{"formula": "the gas-phase protolysis NbCl2F3 + HCl → NbCl3F2 + HF", "xc": "ωB97X-D3(BJ)", "length of the reacting Nb–F bond in the first reactant [Å]": 1.86, "MBO of the reacting Nb–F bond in reactant 1": 0.96, "Hirshfeld stockholder charge of the first reactant's niobium atom [e]": 0.96, "H–Cl bond length (reacting bond, second reactant) [Å]": 1.28, "H–Cl Mayer bond order in the second reactant (reacting bond)": 0.99}
{"formula": "gas-phase NbF5 + GeH3 → NbF4 + GeH3F abstraction transition state", "case": "via the spin-doublet route", "xc": "ωB97X-D3(BJ)", "length of the breaking Nb–F bond [Å]": 2.00, "bond order (Mayer) of the Nb–F bond undergoing cleavage": 0.62, "r(Ge–F) for the bond being formed [Å]": 2.31, "Mayer bond index for the forming Ge-F bond": 0.19}
{"formula": "association complex formed by NbHF4 and AlH3 in the gas phase before they exchange ligands to yield NbH2F3 and AlH2F", "case": "multiplicity = 1", "xc": "ωB97X-D3(BJ)", "length of the Nb–F bond that is cleaved in the reaction [Å]": 1.86, "Mayer bond order of the Nb–F bond broken in the reaction": 0.99, "length of the Al–H bond that is cleaved in the reaction [Å]": 1.72, "Mayer bond order of the Al–H bond broken in the reaction": 0.44, "Nb–H distance (bond formed in the reaction) [Å]": 1.92, "Nb–H Mayer BO (bond made in the reaction)": 0.49}